First-principles data

Task: estimate the DFT-r2SCAN result for YSiO [P4/nmm, tetragonal].
Answer: heat of formation -2.22 eV/atom

Q: What does an estimate of Ce³⁺'s light (r2SCAN+U ΔSCF and a learned potential's force constants) give for orthorhombic perovskite strontium hafnate [Pnma, orthorhombic]?
A: The estimated Stokes shift of the Ce³⁺ emission is 1.06 eV and the estimated bandwidth of each component of the Ce³⁺ emission doublet at 300 K is 401 meV.

Task: estimate the DFT-r2SCAN result for Tl2Sc3Te6 [C2/m, monoclinic].
Answer: density ρ 5.93 g/cm³, signed distance to the hull of all other phases (positive above) 22 meV atom⁻¹, cohesive energy 3.81 eV/atom and total density of states (TDOS) at E_F 0.29 per eV per atom

Q: What does DFT-r2SCAN give for LiNb2O5 [Cmcm, orthorhombic]?
A: The shear modulus is 50 GPa and the elastic modulus is 134 GPa.

Task: estimate the DFT-HSE06 result for Sr12BiCu12Sc11Se36 [C2/m, monoclinic].
Answer: calculated E_gap with SO coupling 1.57 eV

Task: estimate the r2SCAN+rVV10 result for the Ta6W (14-50) surface [R-3, rhombohedral].
Answer: work function Φ 4.94 eV

Task: estimate the DFT-HSE06 result for HfTi2O6 [C2/m, monoclinic].
Answer: calculated band gap 4.70 eV

Task: estimate the DFT-r2SCAN result for Fe7Co2 [P-3m1].
Answer: average volume per atom 11.5 Å³/atom

Q: What does DFT-r2SCAN give for the SrPd2Al5 (1 0 3) surface [Immm, orthorhombic]?
A: The work function Φ is 3.90 eV.

Task: estimate the G0W0@r2SCAN (with r2SCAN's spin-orbit coupling added) result for Ge2SiS6 [C2/c, monoclinic].
Answer: calculated lowest direct energy gap at the G0W0 level including spin–orbit interaction 3.49 eV and calculated E_g,dir − E_g (G0W0+SOC) 0.16 eV

Q: What does DFT-r2SCAN give for the Y3Pd2In3 (10-10) surface [P-62m, hexagonal]?
A: The work function Φ is 3.82 eV.

Task: estimate the DFT-r2SCAN result for the Ti5GaSb2 (2 1 1) surface [I4/mcm, tetragonal].
Answer: surface energy γ 1.77 J/m²

Task: estimate the DFT-HSE06 result for BaTiO3 [Amm2].
Answer: calculated minimum direct band gap 4.01 eV
Experimentally, BaTiO3 (tetragonal, P4mm) has a smallest direct gap of 3.05 eV (single crystal, 298 K, from k^2 extrapolation, optical absorption edge).

Task: estimate the DFT-r2SCAN result for RbIn3O5 [Pnma, orthorhombic].
Answer: shear modulus 35 GPa and elastic modulus 93 GPa

Q: What does DFT-r2SCAN give for the Zn16AsSe15 (0 0 1) surface [Cm, monoclinic]?
A: The surface energy γ is 0.38 J/m².

Q: What does DFT-r2SCAN give for a neutral N vacancy defect in YTi4N6 [C2/m, monoclinic] (N-rich)?
A: The energy of formation is 1.93 eV.

Task: estimate the r2SCAN+rVV10, without spin-orbit coupling, over all directions result for AgAlTeS [Cc, monoclinic].
Answer: average electron effective mass 0.19 m_e

Task: estimate the DFT-r2SCAN result for Pt5GaP [P4/mmm].
Answer: average volume per atom 15.1 Å³/atom

Q: What does DFT-r2SCAN give for Fe in an interstitial position in monoclinic gallium(III) sulfide [Cc, monoclinic] (remark: may include the filling of a band)?
A: The E_b of one added Fe atom is -1.92 eV.

Q: What does DFT-r2SCAN give for La2AlTe [Cmcm, orthorhombic] (remark: the magnetic order is undecided)?
A: The net magnetic moment μ is 0.00 μB/atom.

Task: estimate the r2SCAN+U result for Bi2Mn13Al4Si2O28 [C2/m, monoclinic].
Answer: calculated band gap 0.64 eV

Task: estimate the DFT-r2SCAN result for Zr3Ga [P4_2/n, tetragonal].
Answer: B_0 103 GPa

Q: What does r2SCAN+U give for Ca16Cr15O42(SO6) [P-1, triclinic]?
A: The calculated band gap is 0.29 eV.

Task: estimate the DFT-r2SCAN result for the (201) surface of Hf2ZrGe2 [P4/mbm].
Answer: surface energy γ 1.88 J/m²